DFT results

With DFT (PBEsol), we obtain for planar-constrained hexagonal h-AlN with 16.7% of the cations replaced by La (ε_xx = ε_yy = -1% referred to the wurtzite phase's (0001) plane, one SQS realization, Al40La8N48) (remark: not checked against measurements) an energy referenced to the wurtzite film of 443.3 meV per formula unit. Calculations on the fourth transition state in the aqueous cleavage of the Si-N bond of Si(NH2)2(OH)-NHSiH3 (a cluster model of silicon nitride) by HF with HCl (3 further explicit waters, etchant at 1 mol/L, its parts already together, associative path; at this point: 2 H transfers) with B3LYP-D4/C-PCM yield an internuclear distance of the scissile Si–N bond to the leaving group of 1.845 angstrom and a magnitude of the unstable-mode frequency of 623 cm-1.